- Al8P3As5 (Amm2): PET-OMat-S (machine-learned potential) heat of formation -0.53 eV atom⁻¹
- AlSc4N5 (I4/m): PET-OMat-S (machine-learned potential) heat of formation -1.75 eV atom⁻¹